Calculated properties

When a rubidium vacancy in Rb2ThF6 (P-62m) is calculated with r2SCAN with HSE06 band edges (remark: further charges may be stable), the emission width at 300 K (electron capture at charge 0) is 1.02 eV. When the (010) surface of Rb2Pb4O7 (P-1) (ending in Rb2PbO2 over O, from the bulk band edges) is calculated with r²SCAN, the ionization potential is 4.44 eV.